Calculated properties

vdW-DF2 run on Rb2Co2NiS4 in Fmmm, (110) surface, 9.8 Å film (remark: doubtful: it includes the strain energy of another functional's geometry) finished: surface energy = 0.70 J/m2
DFT-HSE06 run on Nb4ZnSnC2 in P-6m2, Cu substituting for Zn, 1 in 4 finished: substitution energy = 0.75 eV
DFT-HSE06 run on CuMnO₂F₂ in Cmmm, no. 65 finished: net magnetic moment = 0.67 μB/atom
DFT (LDA) run on theta-CuGa₂ in P4/mmm, no. 123 finished: density of states within about 0.2 eV of the Fermi level = 0.243 states/eV per atom, mean Fermi velocity = 11.58 10⁵ m/s
SCAN run on ScNi₂ in Fd3̄m, no. 227 finished: density of states within about 0.4 eV of the Fermi level = 0.750 states/eV per atom
DFT-PBEsol run on WV3Se8, neutral Se vacancy (site 4 of 4) in a sheet, 36-atom cell finished: density of states within about 0.4 eV of the Fermi level = 0.538 states/eV per atom, spin polarisation near the Fermi level = -2.95 %, net spin moment of the cell = 2.643 μB, largest spin moment on one atom = 0.374 μB
DFT-PBEsol run on PtNiCu₆ in C2/m, no. 12 finished: lowest optical phonon at the zone centre (negative if imaginary) = 94.30 cm⁻¹
TM run on MnFe₄Ge₃ in Im3̄m, no. 229 finished: net magnetic moment = 0.38 μB/atom
DFT-r2SCAN run on Co6Ni7Cu in P3m1 finished: density of states within about 0.4 eV of the Fermi level = 0.908 states/eV per atom, spin polarisation near the Fermi level = -69.21 %, largest spin moment on one atom = 1.985 μB
PET-OMAD-S (machine-learned potential) run on MgTi₃N in R3̄m, no. 166, Zr substitutional on Ti, 1 in 21 finished: substitution energy = 0.13 eV
DFT-HSE06 run on ordered In₀.₅Al₀.₅N in Pmn2₁, no. 31, neutral In vacancy (site 2 of 2), 32-atom cell finished: calculated widest gap near the Fermi level = 0.686 eV, calculated gap between filled and empty levels = 0.686 eV, net spin moment of the cell = 3 μB, largest spin moment on one atom = 0.657 μB; vs expt.: In0.5Al0.5N (alloy, wurtzite, P63mc): optical gap = 2.56 eV (film, sputtered on sapphire, degenerate n-type 10^20-10^21 cm-3, Burstein-Moss shifted)
DFT-r2SCAN run on MgAl₂Se₄ in I4̄, no. 82, neutral Mg vacancy, 35-atom cell finished: net spin moment of the cell = 2 μB, largest spin moment on one atom = 0.253 μB
DFT-r2SCAN run on Na₃VBr₆ in C2, no. 5 finished: shortest distance between two atoms = 2.565 Å
DFT-r2SCAN run on Co₃GaAl₂In in C2/m, no. 12 finished: net magnetic moment = 0.17 μB/atom
DFT-HSE06 run on Ca2Mg3La in P4/mmm, (101) surface, 11.1 Å film (remark: doubtful: it includes the strain energy of another functional's geometry) finished: surface energy = 0.75 J/m2
WC run on MgHg₃Zn₂S₆ in Cm, no. 8, neutral S vacancy (next to 3 Hg and 1 Zn), 36-atom cell, from the pure elements (remark: doubtful: it includes the strain energy of another functional's geometry) finished: formation energy = 2.79 eV
DFT-PBEsol run on BaV2CoO8 in P-3, (10-10) surface, 4.5 Å film finished: ionization energy = 6.97 eV
BEEF-vdW run on ScIrGa₂ in P2₁/m, no. 11 finished: density of states within about 0.2 eV of the Fermi level = 0.601 states/eV per atom
DFT-HSE06 run on ZrNi₅Al₄ in P4/mmm, no. 123 finished: calculated band gap = 0.00 eV
DFT-HSE06 run on K₂PbO₂ in P1̄, no. 2, F substitutional on O (site 1 of 4), 1 in 16 finished: substitution energy = -1.33 eV
r2SCAN+rVV10 run on CaAsP in Pm (remark: doubtful: it includes the strain energy of another functional's geometry) finished: energy of mixing from CaAs2 and CaP2 in the P21/m structure = 25.5 meV/atom
DFT-r2SCAN run on V2FePt6 in P-62m (remark: not the ground state) finished: density of states within about 0.2 eV of the Fermi level = 0.675 states/eV per atom, spin polarisation near the Fermi level = -6.93 %, largest spin moment on one atom = 3.289 μB
PBEsol+D3(BJ)-ATM run on HfSiO₄ in I4₁/amd, no. 141, Ba substitutional on Hf, 1 in 8 finished: net spin moment of the cell = 2 μB, largest spin moment on one atom = 0.153 μB
DFT-r2SCAN run on FeZn (110) in P4/mmm, no. 123, 5.4 Å film finished: density of states within about 0.2 eV of the Fermi level = 0.772 states/eV per atom, spin polarisation near the Fermi level = -52.66 %, largest spin moment on one atom = 2.907 μB